clean In2O3(111) slab with the bixbyite structure, ligand transfer O* + CCl4 → O-CCl3* + Cl*, which hands Cl to a top In atom (originally bonded to 5 O), 1.78 nm² cell by r2SCAN+rVV10 -> net Bader charge on the reacting In atom at the saddle point 1.90 e, net Bader charge on the reacting O atom at the saddle point -1.26 e, net Bader charge on the reacting C atom at the saddle point 0.49 e, net Bader charge on the reacting Cl atom at the saddle point -0.58 e